Calculated properties

crystal & symmetry & system & method & theoretical band gap [eV] \\
\hline
AlIn$_3$N$_4$ & P$\bar{4}$3m & on the lattice of ScIn3N4 & hybrid DFT (HSE06) & 1.16 \\
Ti$_4$AsInN$_2$ & P$\bar{6}$m2 & on the lattice of Ti4AuInN2 & DFT (PBEsol) & 0.00 \\
CdHgZn$_2$Se$_4$ & Cm & - & B1WC & 1.21 \\
Rb$_2$TlKH$_4$ & Cmmm & on the lattice of CsRb2KH4 & revPBE0 & 3.21 \\
Li$_3$SbS$_3$Te & R3m & - & DFT (PBEsol) & 1.59 \\
BaSr$_2$Mg & P4/mmm & on the lattice of BaSr2Zn & DFT-LDA & 0.00 \\
sodium hexachloroplumbate & P$\bar{3}$m1 & - & HISS+SOC & 3.49 \\
AgBSe2 & Cc & at 2 GPa & r²SCAN+D3(BJ) & 1.26 \\